* 3R-MoSe2 (R3m), atomically thin sheet, N = 2 layers: LDA conduction-band effective mass 0.66 m_e